DFT results

Crystal	Case	Functional	Remark	Result
clean Ru(0001) surface	reaction Ru(tmm)(CO)3 → Ru(tmm)(CO)3* (between the inhibitors; Ru(tmm)(CO)3 = tricarbonyl(trimethylenemethane)ruthenium) at a full inhibitor layer of (3-aminopropyl)triethoxysilane (bound by APTES → SiC9H22NO3* + ½ H2; 1.3 per nm²), A = 1.57 nm², P = 10 Pa	transition-state theory on r2SCAN+rVV10	not checked against measurements; from a constrained structure, not a true saddle; the top may be a constrained point on the way into the layer; with estimated vibrations	log10 of the net rate per site in s⁻¹, ignoring competing reactions (150 °C) 0.7; log10 of the net rate per site in s⁻¹, ignoring competing reactions (250 °C) 0.3; log10 of the net rate per site in s⁻¹, ignoring competing reactions (350 °C) 0.0
amorphous MoO3, OH coverage 4.1 nm⁻² (native MoOx model)	reaction [C2H5O]* + HfCl4 → Cl* + [C2H5O]HfCl3 at a full inhibitor layer of ethanol (bound by EtOH + OH* → C2H5O* + H2O; 3.4 per nm²), A = 1.46 nm², P = 10 Pa	transition-state theory on ωB97M-V//r2SCAN+rVV10	not checked against measurements; from a constrained structure, not a true saddle; its electronic state is in doubt; one patch of a glass that a learned potential made; with estimated vibrations	log10 of the net rate per site in s⁻¹, ignoring competing reactions (150 °C) 1.2; log10 of the net rate per site in s⁻¹, ignoring competing reactions (250 °C) 3.8; log10 of the net rate per site in s⁻¹, ignoring competing reactions (350 °C) 3.7
hydroxylated hexagonal La2O3(0001), with 10.0 OH per nm²	reaction [C4H9S]* + Hf(NMe2)4 → NMe2* + [C4H9S]Hf(NMe2)3 (Hf(NMe2)4 = tetrakis(dimethylamido)hafnium) at a full inhibitor layer of butanethiol (bound by BuSH + OH* → C4H9S* + H2O; 5.8 per nm²), 1.20 nm² cell, gas at 10 Pa	transition-state theory on HSE06-D3(BJ)//r2SCAN+rVV10	not checked against measurements; from a constrained structure, not a true saddle; the final products' energy is unknown; the slab has a lower form; the surface has many forms, and lower ones may exist; with estimated vibrations	log10 of the net rate per site in s⁻¹, ignoring competing reactions (150 °C) -114.4; log10 of the net rate per site in s⁻¹, ignoring competing reactions (250 °C) -94.1; log10 of the net rate per site in s⁻¹, ignoring competing reactions (350 °C) -80.3
amorphous HfO2 with 6.7 OH per nm²	reaction Hf(NMe2)4 → HfC8H24N4(H)* (in which the surface's O-H bond parts, with what it took from the surface in brackets; Hf(NMe2)4 = tetrakis(dimethylamido)hafnium) at a full inhibitor layer of benzoic acid (bound by PhCOOH + OH* → C7H5O2* + H2O; 5.0 per nm²), 1.19 nm² cell, gas at 10 Pa	transition-state theory on HSE06-D3(BJ)//r2SCAN+rVV10	not checked against measurements; a surface atom is drawn up, over an unknown barrier; from a constrained structure, not a true saddle; one patch of a glass that a learned potential made; the final products' energy is unknown; with estimated vibrations	log10 of the net rate per site in s⁻¹, ignoring competing reactions (150 °C) -46.1; log10 of the net rate per site in s⁻¹, ignoring competing reactions (250 °C) -38.3; log10 of the net rate per site in s⁻¹, ignoring competing reactions (350 °C) -33.0
SiOCH, modeled as methylated amorphous SiO2 with 2.8 Si-CH3 and 1.4 OH per nm²	reaction O-[C3H9Si]* + Si(OH)(OtBu)3 → O-Si(OtBu)3* + [C3H9Si]OH (Si(OH)(OtBu)3 = tris(tert-butoxy)(hydroxy)silane) at a full inhibitor layer of (dimethylamino)trimethylsilane (bound by SiMe3(NMe2) + H* → SiC3H9* + C2H7N; 0.7 per nm²), A = 1.45 nm², P = 10 Pa	transition-state theory on HSE06-D3(BJ)//r2SCAN+rVV10	not checked against measurements; a higher saddle may lie on the way; from a constrained structure, not a true saddle; one patch of a glass that a learned potential made; the slab may have a lower form; with estimated vibrations	log10 of the net rate per site in s⁻¹, ignoring competing reactions (150 °C) -33.2; log10 of the net rate per site in s⁻¹, ignoring competing reactions (250 °C) -27.6; log10 of the net rate per site in s⁻¹, ignoring competing reactions (350 °C) -23.7
bare Cu(111)	reaction Ru(acac)3 → C15H20O6Ru* + H* (by C-H scission; Ru(acac)3 = tris(acetylacetonato)ruthenium), 1.48 nm² cell, gas at 10 Pa	transition-state theory on rev-vdW-DF2//r2SCAN+rVV10	this method missed its lab check on sticking probabilities; a lower, reacted state exists; assumes that the H is carried off; with estimated vibrations	log10 of the net rate per site in s⁻¹, ignoring competing reactions (150 °C) -7.5; log10 of the net rate per site in s⁻¹, ignoring competing reactions (250 °C) -6.9; log10 of the net rate per site in s⁻¹, ignoring competing reactions (350 °C) -6.5; log10 of the net rate per site in s⁻¹, ignoring competing reactions (450 °C) -6.2
(0001) surface of β-Si3N4 bearing 6.0 Si-H bonds and 6.0 NH groups per square nanometer	reaction Si-H* + MoCl5 → Si-MoCl4* + HCl, A = 1.50 nm², P = 10 Pa	transition-state theory on rev-vdW-DF2//r2SCAN+rVV10	this method missed its lab check on sticking probabilities; an approximate top, which may be no true saddle; includes a rearrangement of the surface; the adsorbed molecule has a nearly broken bond	log10 of the net rate per site in s⁻¹, ignoring competing reactions (150 °C) -7.9; log10 of the net rate per site in s⁻¹, ignoring competing reactions (250 °C) -6.5; log10 of the net rate per site in s⁻¹, ignoring competing reactions (350 °C) -5.5; log10 of the net rate per site in s⁻¹, ignoring competing reactions (450 °C) -4.8
fluorine-functionalized amorphous Al2O3 at a coverage of 7.2 F/nm²	reaction Hf(OtBu)4 → Hf(OtBu)3* + OtBu* (Hf(OtBu)4 = tetrakis(tert-butoxo)hafnium), A = 2.22 nm², P = 10 Pa	transition-state theory on HSE06-D3(BJ)//r2SCAN+rVV10	r2SCAN+rVV10 missed its lab check on sticking probabilities; a higher saddle may lie on the way; an unconfirmed saddle; includes a rearrangement of the surface; one patch of a glass that a learned potential made; the slab has a lower form; with estimated vibrations	log10 of the net rate per site in s⁻¹, ignoring competing reactions (150 °C) 4.1; log10 of the net rate per site in s⁻¹, ignoring competing reactions (250 °C) 4.0; log10 of the net rate per site in s⁻¹, ignoring competing reactions (350 °C) 4.0; log10 of the net rate per site in s⁻¹, ignoring competing reactions (450 °C) 4.0